PBE run on Hg₈Te₃Se₂S₃ (P4mm) finished: mean atomic volume = 36.1 Å3/atom
LDA run on Ti4Si3Ge (P2/m), +1.6% uniaxial strain along [001] finished: near-Fermi-level density of states (DOS, window half-width ≈ 0.2 eV) = 0.526 states/eV per atom
PBE+D3(BJ) run on Ga5PAs4 (I-4) finished: direction-averaged hole mass m_h (harmonic mean) = 0.075 m_e
PBE run on Y₃GaN₄ (P3m1), 16 GPa (remark: doubtful) finished: ε_s = 196.8
r²SCAN run on BaPt₅ (P6/mmm), biaxial ε_∥ = +1.5%, (0001) plane finished: mean atomic volume = 19.8 Å3/atom
PBE run on Cr₂Fe₂Ni (Fmm2) finished: mean atomic volume = 11.4 Å3/atom
PBE run on Mg₄Al₆O₁₂S (I4̄3m) finished: mean atomic volume = 13.9 Å3/atom
PET-OMat-S (machine-learned potential) run on Sc₂SbFeO₆ (Cm) (remark: without LO-TO splitting) finished: highest-frequency Γ mode without LO–TO splitting = 683 cm⁻¹
LDA run on In₄GeTe₇ (P3̄m1) finished: ΔH_f = -0.24 eV atom⁻¹
PBE run on In₂AsSb (P3m1) finished: mean atomic volume = 33.0 Å3/atom
SCAN run on TaMoSiN (R3m), 1.5 GPa finished: mean atomic volume = 12.6 Å3/atom
PET-MAD-S 1.6 (machine-learned potential) run on TaNbO₅ (I4mm) (remark: without LO-TO splitting) finished: highest-frequency Γ mode without LO–TO splitting = 1035 cm⁻¹
PBE run on Ba₂ZrTiO₆ (P4/mmm), +2% (001) biaxial strain, out-of-plane dimension fixed finished: mean in-plane stress (negative in compression) = 6.676 GPa
PBEsol run on TiW3Co8 (P-4m2) finished: ΔH_f = -0.09 eV atom⁻¹
revPBE run on SnSi7C8 (Pm) finished: calculated min. direct gap = 1.587 eV
HSE06 run on FeOCl (iron(III) oxychloride), freestanding sheet (remark: not the ground state) finished: maximum spin magnetic moment on a single atom = 3.905 Bohr magnetons
PBE run on Ir₂Se₃Te (P3m1) finished: near-Fermi-level density of states (DOS, window half-width ≈ 0.2 eV) = 0.714 states/eV per atom
HSE06@PBE run on HfPtS4 (P2/m) finished: calculated E_gap = 1.29 eV
MACE-MPA-0 (machine-learned potential) run on W₃MoSe₆Te₂ (Pmm2) (remark: doubtful: it includes the strain energy of another functional's geometry) finished: ΔH_f = -0.44 eV atom⁻¹
r²SCAN run on CdInGaS₄ (P222) finished: D_calc = 4.138 g/cm^3, nearest-neighbor distance averaged over all atoms = 2.356 Å, length of lattice vector a = 5.192 Å, lattice parameter b = 5.607 Å, c-axis length = 5.861 Å, ⟨d_NN⟩ (S site, 3-fold coordination) = 2.439 Å; vs lab value: CdInGaS4 (hexagonal): density = 4.19 g/cm³ (calculated from X-ray cell)
PBE run on rorisite (CaFCl) (P4/nmm), biaxial ε_∥ = +3.6%, (100) plane finished: ε_s = 14.5
PET-OMat-S (machine-learned potential) run on AlIn₃Sb₄ (P4̄3m) (remark: without LO-TO splitting) finished: highest-frequency Γ mode without LO–TO splitting = 271 cm⁻¹
r²SCAN run on Pb2BiNbO6 (P4/mmm) finished: length of lattice vector a = 4.239 Å, c-axis length = 8.454 Å, D_calc = 8.879 g/cm^3, nearest-neighbor distance averaged over all atoms = 2.234 Å, shortest bond length from Pb to its first coordination sphere = 2.993 Å, d_max from Pb to its first coordination shell = 3.004 Å
PBEsol run on B2 PdAl, 20 GPa finished: mean atomic volume = 13.0 Å3/atom